Q: What does r2SCAN+rVV10 give for a single Ir adatom on suspended single-layer 1H-MoS2 containing one S vacancy in its upper face, at 2% biaxial tension (where it lands from above, in a periodic sheet of 80 atoms)?
A: The highest filled level relative to the vacuum (on the atom's side) is -5.70 eV and the lowest empty level relative to the vacuum (on the atom's side) is -5.23 eV.

Q: What does HSE06+rVV10 on r2SCAN+rVV10 geometries give for one Ag atom on free-standing monolayer 1H-WS2 with O in place of one S of the upper face (where it lands from above, in a periodic sheet of 81 atoms)?
A: The highest filled level relative to the vacuum (on the atom's side) is -4.46 eV and the lowest empty level relative to the vacuum (on the atom's side) is -3.82 eV.

Task: estimate the HSE06+rVV10 on r2SCAN+rVV10 geometries result for single Pt atom on freestanding monolayer 1H-MoSe2 with a V_Mo defect (where it lands, in a periodic sheet of 80 atoms).
Answer: highest filled level relative to the vacuum (on the atom's side) -5.46 eV and lowest empty level relative to the vacuum (on the atom's side) -4.38 eV

Q: What does r2SCAN+rVV10 give for single K atom on freestanding monolayer 1H-WSe2 with a V_W defect (where it lands from above, in a periodic sheet of 80 atoms)?
A: The highest filled level relative to the vacuum (on the atom's side) is -4.14 eV and the lowest empty level relative to the vacuum (on the atom's side) is -3.79 eV.